gas-phase electron–SnClBr collision process yielding the SnCl⁺ fragment ion, a neutral Br atom and 2 free electrons / r2SCAN-D4//ωB97X-D3(BJ) (remark: not checked against measurements) / thermodynamic threshold energy at 0 K 10.69 eV